With harmonic transition-state theory on r2SCAN+rVV10//rev-vdW-DF2, we obtain for the reaction Ru(PhEt)(chd)* + O* → Ru(cyclo[CH2CHCHCHCHCH])(PhEt)* + OH* on Ru(0001) precovered with 5.0 O per nm² (1.59 nm² cell, PhEt: ethylbenzene, chd: 1,3-cyclohexadiene) (remark: the same calculation in rev-vdW-DF2 missed its lab check on clean surfaces' barriers; may be too fast, as any rise to the separated fragments isn't counted) a log10 of the forward rate constant in s⁻¹ (200 °C, per site at unit coverages) of -8.6, a log10 of the forward rate constant in s⁻¹ (300 °C, per site at unit coverages) of -4.7 and a log10 of the forward rate constant in s⁻¹ (400 °C, per site at unit coverages) of -2.0.
With harmonic transition-state theory on optB88-vdW//rev-vdW-DF2, we obtain for CH2CCH* → CHCCH* + H* on Mo(321) (remark: the same calculation in rev-vdW-DF2 missed its lab check on barriers) a log10 of the forward rate constant in s⁻¹ (200 °C) of 7.7, a log10 of the forward rate constant in s⁻¹ (300 °C) of 8.7, a log10 of the forward rate constant in s⁻¹ (400 °C) of 9.4 and a log10 of the backward rate constant in s⁻¹ (300 °C, per site at unit coverages) of 4.2.